| crystal | space group | system | functional | E_surf [J m⁻²] |
|---|---|---|---|---|
| SrPdNiGa5(100) | Imm2, #44 | 10.0 Å thick layer | r2SCAN | 1.1 |